DFT results

crystal, case, functional, remark, result
(-111)-oriented monoclinic HfO2 after surface hydroxylation (2.3 × 10¹⁴ terminal and 2.3 × 10¹⁴ bridging OH groups/cm²), "surface Hf atom (bonded to 6 O, and to N of the adsorbate; 1.6 Å below the adsorbate-free surface's top heavy atom) beside the adsorbed product of the step (O)2Hf(NMe2)2* + H2O → (O)2Hf(NMe2)(OH)* + HNMe2 (earlier: Hf(NMe2)4 binds at O-H and loses NMe2 as HNMe2, then the grafted group loses NMe2 as HNMe2 to another O-H), coverage 0.76 per nm²", HSE06 ΔSCF on r2SCAN+rVV10 geometries, "its lab check passed, but had no case like this; the product may have lower forms; less sure for a transition metal in a compound", Hf 4f7/2 binding energy shift relative to the substrate peak 0.09 eV
α-cristobalite SiO2(101) slab terminated by 4.9 single Si–OH groups per nm² of surface, "etch step (*CH2)(*O)2SiF + HF(g) + H2O(g) → (*CH2)(*O)SiF2 + *OH + H2O(g) (HF breaking the Si-O back bond, with H2O as the proton's relay; CH2 in place of one of the site's O neighbours), 1.63 nm² cell", r2SCAN+rVV10, not checked against measurements, "coadsorption energy E_coads of both reactant molecules (negative = bound) -1.31 eV; relative energy of the separated products (separated reactants = 0) 0.13 eV; ΔE_rxn (separated reactants → separated products, best site found) -0.43 eV; reaction energy from separated reactants to adsorbed products -0.43 eV"
amorphous InGaZnO4 with a low mass density of 5.24 g cm⁻³, "O atom (neighbours Ga at 1.93 Å (which has 5 O), In at 2.15 Å (4 O), In at 2.19 Å (6 O), In at 2.21 Å (5 O); 3.16 Å from the defect) at an O vacancy (charge +1; the missing O was bonded to 1 In, 1 Ga and 1 Zn; nearest metals In at 2.3 Å, Zn at 2.6 Å, Zn at 2.8 Å, Ga at 2.9 Å and In at 3.1 Å)", HSE06 on r2SCAN geometries, not checked against measurements; a learned potential made the glass; it may ionize in a larger cell; this form is never the stable one in HSE06, ¹⁷O Fermi contact term -98.0 MHz; oxygen-17 principal hyperfine parameter A of smallest magnitude -89.0 MHz; ¹⁷O hyperfine coupling A_yy (intermediate-magnitude principal value) -90.0 MHz; oxygen-17 principal hyperfine parameter A of largest magnitude -116 MHz
amorphous Al2O3 with 7.2 OH per nm², "bis(ethylbenzene)molybdenum adsorbed on a full inhibitor layer of ethanol (bound by EtOH + OH* → C2H5O* + H2O; 5.4 per nm²), less one molecule per cell,, 1.11 nm² cell", rev-vdW-DF2//r2SCAN+rVV10, not checked against measurements; crowded by its periodic images; one patch of a glass that a learned potential made; the slab has a lower form, "adsorption energy of the intact molecule, negative when bound -0.84 eV"
Ru(0001)-(2×2) with 0.25 ML of O in hcp sites, "Br atom (bonded to 3 Ru of the surface; one of 2 alike) of reacted SiBr4 (split into Br2Si (on O and Ru) and 2 × Br (on Ru)), coverage 0.99 per nm²", RPBE ΔSCF on r2SCAN+rVV10 geometries, "its lab check passed, but had no case like this; other products may be lower", "binding energy of the Br 3d5/2 photoemission line (zero at the Fermi level, calibrated using one measured line) 69.04 eV"
one Co atom adsorbed on Si(111) with each topmost Si atom capped by a single F, -, GGA-PBEsol, "the same calculation in r2SCAN+rVV10 missed its lab check on metal adatoms; the adatom is metastable, as it's lower once it enters or rearranges the surface; it lies within the top layers, so is no ordinary adatom; an idealized termination", adatom binding energy relative to the free atom (negative = bound) -4.791 eV
"p(2×2)-O/Ir(111) (0.25 ML, fcc hollow)", "Br atom (bonded to Ir of the surface; one of 2 alike) of reacted Br2 (split into 2 × Br (on Ir)), coverage 0.98 per nm²", r2SCAN ΔSCF on r2SCAN+rVV10 geometries, not checked against measurements; other products may be lower, "Br 3d5/2 binding energy shift relative to Br bonded to Br in gas-phase Br2, after adding the work function of the adsorbate-free surface -4.46 eV; Br 3d5/2 core-level shift in the initial-state approximation (referenced to Br bonded to Br in gas-phase Br2, with the pre-adsorption work function added) -1.05 eV; Br 3d5/2 binding-energy shift due to final-state effects (relative to Br bonded to Br in Br2 gas, with the adsorbate-free surface's work function added) -3.41 eV"
surface step HCOOH* + F* → HCOO* + HF* on an Mo(110) slab carrying 7.1 preadsorbed F atoms per nm², 1.12 nm² cell, optB88-vdW//rev-vdW-DF2, "not checked against measurements; the layer rearranges into a higher form than its reference, and a lower one may exist; an adsorbed state may be short-lived", reaction energy with each species adsorbed separately 0.36 eV